r2SCAN+rVV10 gives Ca11Te9Cl4 in R-3m a net magnetic moment of 0.0 μB/atom.
GGA-PBEsol gives HfCoP in Pnma a density of 11.25 g/cm³ and a states at Fermi level of 0.12 per eV per atom.
DD-r2SCANH with spin-orbit coupling predicts that K2CdO2 in I4/mmm has an excess of the least direct gap over the band gap by DD-r2SCANH of 0.00 eV.
HSE06 gives 1T-Sc2CCl2 a calculated least direct gap of 2.01 eV.
VASP (PBEsol with hybrid band edges) predicts that CuGaS2, doped with 10^20.5 cm⁻³ Zn, grown at 900 °C with anion share 1 and copper share 1 has a log10 of the holes per cm³ of 16.66, a log10 of the solubility per cm³ of 21.27 and a supersaturation of -0.189 eV.
PET-OMat corrected by r2SCAN, by classical dynamics gives LaSm3Bi8O18 in P2 (element: O, temperature: 1200, vacancies: 2) a log10 of O's tracer diffusion coefficient (or its upper limit) at 1200 K with 2% of its sites empty, in dynamics under a potential corrected by DFT of -5.19 cm²/s, a log ionic conductivity of O (or its upper limit) at 1200 K with 2% of its sites empty of 0.25 log₁₀ of S/cm and an activation energy of O's diffusion with 2% of its sites empty, in dynamics under a potential corrected by DFT of 0.48 eV.
r²SCAN predicts that AcRhGe in Pnma has a formation energy of -0.8 eV/atom.
HSE06+D3 predicts that Nb2MoO6(SeO3)2 in C2 has a net magnetic moment of 0.0 μB/atom.
r2SCAN+rVV10 gives the Sr2ThC6(110) surface in I4/mmm a surface energy of 0.6 J/m2.
GGA-PBE gives the YRhPb(10-11) surface in P-62m a surface energy of 1.0 J/m2.
r²SCAN predicts that the TiW3(010) surface in Immm has a surface energy of 3.1 J/m2.
r²SCAN gives La2Ru2Al in C2/c a density of 7.56 g/cm³, a cohesive energy of 5.24 eV/atom and a states at Fermi level of 0.389 per eV per atom.
r²SCAN gives the CsCl-type lithium auride(110) surface a surface energy of 0.7 J/m2.
GGA-PBE predicts that CsTi2Se3S in R-3m has a density of 4.14 g/cm³, a cohesive energy of 4.45 eV/atom and a states at Fermi level of 0.55 per eV per atom.
r2SCAN+rVV10 predicts that CsTaB6O12 in R-3 has a net magnetic moment of 0.0 μB/atom.
evGW0 predicts that Sr2CoTaO6 in Fm-3m has a calculated band gap of 2.7 eV.
an optimally tuned hybrid (PBE-based) predicts that phenacite (beryllium silicate) has a calculated excess of the least direct gap over the band gap, by the optimally tuned hybrid of 0.06 eV, a tuned share of exact exchange at short range of 37.6 % and a spread of the Wannier function that it's tuned on of 0.79 Å².
Our DFT code (r2SCAN) gives a 4H-SiC crystal grown in hydrogen (10^−1 bar, 2100 °C, anion share 1) with Al incorporated at 10^20.25 cm⁻³ (remark: hydrogen from H2 or its compound with the anion, whichever gives it the lower chemical potential) a log10 of the holes per cm³ of 19.90, an acceptor level of 0.160 eV and a supersaturation of -0.324 eV.
BEEF-vdW gives TiCoGa4Ge in P4/mmm a volume of 16 Å³/atom.
r²SCAN predicts that the LiBeN(001) surface in P4/nmm has a surface energy of 0.8 J/m2.
G0W0 with the Wannier-Mott model (from r2SCAN) predicts that K2Ge2O3 in I213 has an energy of the lowest direct exciton by G0W0 and the Bethe-Salpeter equation of 3.26 eV.
GGA-PBE predicts that bcc hafnium has a net magnetic moment of 0.0 μB/atom.
r²SCAN predicts that Ca4PtO6 in C2/m has a density of 4.83 g/cm³ and a cohesive energy of 5.38 eV/atom.
r2SCAN+rVV10 gives Tl2HfS3 in P21/m a calculated band gap of 1.1 eV.
r²SCAN predicts that CoNiSi in Pnma has a net magnetic moment of 0.2 μB/atom.
PBE barriers and bonds in kinetic Monte Carlo predicts that Ag grown at 410 K and 100 ML/s on Ag(100) under a strain of +2% has a log10 of the islands per cm² of 12.75 and a seed left bare at 1 ML of 5.30 %.
r2SCAN+rVV10 predicts that Zr2Nb2Tl2C3 in P-3m1 has a formation energy of -0.6 eV/atom.
VASP (PBEsol with hybrid band edges) predicts that WSe2, doped with 10^20.7 cm⁻³ Nb, grown at 900 °C with anion share 0.5 (remark: an upper limit) has a log10 of the compensating charge per cm³ of 12.
r²SCAN predicts that NdRh4Ga4 in P4/nmm has a volume of 16 Å³/atom.
r²SCAN gives KNa3O2 in Pn-3m a net magnetic moment of 0.0 μB/atom.
Our DFT code (r2SCAN) predicts that CuGaO2, doped with 10^20.2 cm⁻³ Mg, grown at 1100 °C with anion share 0.4 and copper share 1 has a log10 of the holes per cm³ of 19.97, a log10 of the compensating charge per cm³ of 15.3 and a supersaturation of -0.746 eV.
r²SCAN predicts that alpha-ZnP2O6 in C2/c has a calculated band gap of 5.7 eV.